Computed values

Crystal, Space group, Functional, Intraband plasma frequency [eV], rms Fermi velocity ⟨v_F²⟩^(1/2) [×10⁵ m/s], ρ_0 × λ [×10⁻¹⁶ Ω m²], Plasma frequency along the direction where it is lowest [eV], Largest principal plasma frequency [eV], Product of resistivity and electron mean free path along the most favourable axis [×10⁻¹⁶ Ω m²]
monoclinic Pd₁₂Cu₅Au, C2/m, r2SCAN, 4.82, 3.53, 9.95, 4.31, 5.18, 8.37
orthorhombic La₂IrAgZn₄, Amm2, r2SCAN, 3.31, 4.11, 19.7, 2.68, 3.96, 14.5
tetragonal Sc₂Mg₃Zr, P4/mmm, r2SCAN, 2.67, 2.85, 21.9, 2.19, 2.88, 20.0
orthorhombic Hf₃Cu₂Zn₉, Immm, r2SCAN, 3.72, 4.29, 16.6, 3.24, 3.98, 14.5